DFT results

ordered Sn0.5Ge0.5O2 (110) (Cmmm, no. 65) | DFT (r2SCAN) | surface energy 1.29 J/m2
Ti2Ta3Mo4 (105) (I4/mmm, no. 139) | DFT (r2SCAN) | work function 4.12 eV
Nb6AlSn (Pm-3), (111) surface | DFT (r2SCAN) | surface energy 1.99 J/m2
Tl6SnBr8 (11-20) (R-3, no. 148) | r2SCAN+rVV10 | surface energy 0.25 J/m2
ZrPd6Tl (113) (P4/mmm, no. 123) | DFT (r2SCAN) | work function 4.42 eV
NaGa(SeO4)2 (C2/m, no. 12) | r2SCAN+rVV10 | net moment 0.00 μB/atom
In3AsSe3 (R3m, no. 160) | r2SCAN+rVV10 | energy of formation -0.58 eV/atom
Sc20O19 (120) (I4/m, no. 87) | DFT (r2SCAN) | adsorption energy of whole NH3 in r2SCAN -1.13 eV
Sr2Ga2O5 (Pbca), interstitial Br | the study of a defect (r2SCAN, against HSE06's band edges) | defect's formation energy in mid-gap, under the growth that favours it 4.28 eV | interstitial's formation energy in mid-gap, from its element 2.90 eV
Ca3Al2O6 (I4/mmm, no. 139), element: O | r2SCAN, harmonic | root-mean-square displacement of O along one axis at 298 K by r2SCAN 0.085 Å
eta-carbide Nb4Ni2C | DFT (r2SCAN) | density 8.40 g/cm³ | energy above competing phases -20 meV/atom | cohesive energy 6.49 eV/atom | states at Fermi level 1.04 per eV per atom
Sr3Pt2Cu (001) (Pnma, no. 62) | DFT (r2SCAN) | work function 2.87 eV
Mg28CdZn2GeO32 (I4/mmm) | r2SCANh | calculated band gap with spin-orbit coupling 3.03 eV | density 4.10 g/cm³ | energy above competing phases 83 meV/atom
LaBiO3 (C2/c) | hybrid DFT (HSE06) | calculated least direct gap 4.23 eV
CaAl2O4 (P21, no. 4) | DFT (r2SCAN) | energy of formation -3.31 eV/atom; vs measured: CaAl2O4 (monoclinic, P21/c): formation enthalpy -2323 kJ/mol
GeVO4 (100) (I41md, no. 109) | r2SCAN+U (remark: with the H2O split) | adsorption energy of H2O on a metal or metalloid ion -1.18 eV | adsorption energy of CO on a metal or metalloid ion less that of H2O 0.61 eV